Computed values

Crystal; Case; Method; Remark; Core-level O 1s binding-energy shift (relative to its element's mean in the defect-free film) [eV]
a-InGaZnO4; "O atom (neighbours Zn at 1.90 Å (which has 3 O), Zn at 2.00 Å (4 O), In at 2.17 Å (5 O); 2.03 Å from the defect) at an O vacancy (charge +2; the missing O was bonded to 1 In and 3 Zn; nearest metals Zn at 2.2 Å, In at 2.2 Å, Zn at 2.4 Å, Zn at 2.5 Å and Zn at 3.3 Å)"; LAK ΔSCF on r²SCAN geometries; "not checked against measurements; a learned potential made the glass; without the cell's charged background, about 0.2 eV higher per unit of positive charge"; 0.28